Calculations on BaSrTe2 (R-3m) with r2SCAN yield a calculated Eg (direct) of 2.568 eV.
Experiment gives GaP0.5As0.5 (alloy, F-43m) a smallest direct gap of 2.04 eV (polycrystal, 1e+17 carriers per cm³, 300 K, electroreflectance). Calculations on CuPt-ordered Ga2PAs (R3m) (+1% biaxial strain in the (0001) plane) with TPSSh yield a calculated Eg (direct) of 1.610 eV.